Simulation summary

Q: What does transition-state theory on rev-vdW-DF2//r2SCAN+rVV10 give for the etch step (*Si)GeBr3 + HCl(g) → *SiH + GeBr3Cl(g) (HCl breaking the last Ge-Si back bond) on (111)-oriented silicon in which every top surface atom carries one H atom (cell area 1.15 nm²) (remark: r2SCAN+rVV10 missed its lab check on barriers)?
A: The log10 of the forward rate per vacant site (s⁻¹) from the gas at a reactant partial pressure of 1 Torr and 25 °C is -31.3, the log10 of the forward rate per vacant site (s⁻¹) from the gas at a reactant partial pressure of 1 Torr and 250 °C is -16.7, the log10 of the forward rate per vacant site (s⁻¹) from the gas at a reactant partial pressure of 1 Torr and 600 °C is -8.7, the log base 10 of the per-second reaction rate constant of the adsorbed species at 25 °C is -26.1 and the log base 10 of the per-second reaction rate constant of the adsorbed species at 250 °C is -10.0.

Q: What does transition-state theory on RPBE//r2SCAN+rVV10 give for the reaction O-H* + Si2H6 → O-SiH2(SiH3)* + H2 (first ligand exchange) on α-cristobalite SiO2(101) slab with 4.9 single Si–OH groups per square nanometer of surface (cell area 1.63 nm²) (remark: r2SCAN+rVV10 missed its lab check on barriers)?
A: The log10 of the gas-surface reaction rate per available site (s⁻¹) at a reactant partial pressure of 1 Torr and 100 °C is -23.6, the log10 of the gas-surface reaction rate per available site (s⁻¹) at a reactant partial pressure of 1 Torr and 200 °C is -18.4, the log10 of the gas-surface reaction rate per available site (s⁻¹) at a reactant partial pressure of 1 Torr and 300 °C is -14.9 and the log10 of the gas-surface reaction rate per available site (s⁻¹) at a reactant partial pressure of 1 Torr and 400 °C is -12.4.